Calculated properties

Hf5Bi4 (I4/m)
functional: PET-OMat-S (machine-learned potential)
elastic stiffness coefficient c44: 35.08 GPa
Poisson's ratio (Voigt–Reuss–Hill average): 0.324